Calculated properties

| formula | case | theory | remark | result |
|---|---|---|---|---|
| Ta at the Σ5 (001) twist grain boundary in bcc Mo | substituting on the most open Mo site, one solute atom per 0.99 nm² | r²SCAN | this method missed its lab check | E_seg relative to a substitutional site in bulk Mo (negative if bound) -0.06 eV |
| interfacial P in the Mo(110)/N-TiN(111) coincidence interface (N-terminated TiN) | solute at an Mo site, 2.9 Å from the interface plane, 0.98 nm² of interface per solute atom, matching 14:13 surface unit cells, rotated 0.8°, TiN at 0.2% and -2.7% strain | r²SCAN | not checked against measurements; an idealized interface, with no sites tried inside the TiN | E_seg relative to a substitutional site in bulk Mo (negative if bound) -0.30 eV |
| Zr at the Mo(110)/α-Al2O3(0001) coincidence interface with Al-terminated α-Al2O3 | most compressed Mo site substituted (one solute per 0.77 nm²), 11:4 commensurate cells, misorientation 7.1°, Al2O3 strains 2.4% and -3.9% | r²SCAN | not checked against measurements; an idealized interface, with no sites tried inside the Al2O3; the cell's two interfaces act on each other across the thin layer | E_seg relative to a substitutional site in bulk Mo (negative if bound) -0.53 eV |
| W at the coincidence interface of Mo(110) with Ru(0001) | one solute atom per 1.05 nm², matched at 15:16 surface cells, rotated by 24.7°, Ru strained by 3% and 0.9% | r²SCAN | not checked against measurements; an idealized interface, with no sites tried inside the Ru | segregation energy at the preferred site with respect to the substitutional position in bulk Mo (negative = exothermic) 0.01 eV |